We ran r2SCAN+rVV10 on C3H3N7S3 (P-1, no. 2) (remark: doubtful) and found that its m_h* (harmonic average over directions) is 4.339 mₑ. We ran optB88-vdW on Ag2BeF4 (I-42m, no. 121) (remark: doubtful) and found that its m_h* (harmonic average over directions) is 2.297 mₑ. When C4H12Br4FeAs (F-43m, no. 216) is calculated with HSE06+D3, the m_h* (harmonic average over directions) is 1.569 mₑ and the maximum local spin moment is 3.949 μB. We ran DFT (PBEsol) on Cl4CsIn2Tl (P2/m, no. 10) (remark: doubtful) and found that its m_h* (harmonic average over directions) is 1.206 mₑ. When a two-dimensional (2D) nanosheet of CdBr2 (cadmium bromide) is calculated with DFT (PBEsol), the m_h* (harmonic average over directions) is 0.802 mₑ. We ran AM05 on AlO6Y3 (R3, no. 146) (under an applied pressure of 3 GPa) (remark: doubtful) and found that its m_h* (harmonic average over directions) is 2.093 mₑ. When BaLa2PdO5 (P4/mbm) is calculated with mTASK (remark: doubtful), the m_h* (harmonic average over directions) is 3.808 mₑ. When HfNO2Sc (I2_12_12_1, no. 24) (biaxial ε_∥ = -1%, (001) plane) is calculated with r2SCAN meta-GGA, the m_h* (harmonic average over directions) is 0.947 mₑ, the E(ε) − E(0) is 3.485 meV/atom and the mean in-plane stress σ_∥ (positive = tensile) is -4.385 GPa. We ran DFT-LDA on anatase-type SnO2 (I41/amd) (on the lattice of ZrO2) and found that its m_h* (harmonic average over directions) is 4.778 mₑ. When BGaIn2NP3 (P1, no. 1) (biaxial ε_∥ = +2%, (010) plane) is calculated with r2SCAN meta-GGA, the m_h* (harmonic average over directions) is 0.168 mₑ, the E(ε) − E(0) is 8.513 meV/atom and the mean in-plane stress σ_∥ (positive = tensile) is 3.883 GPa. When BGaN2 (P3m1, no. 156) (+2% biaxial strain in (0001), no Poisson relaxation) is calculated with WC, the m_h* (harmonic average over directions) is 0.674 mₑ. When Mg2O3Se2Zn3 (P1, no. 1) is calculated with r2SCAN meta-GGA, the m_h* (harmonic average over directions) is 1.850 mₑ.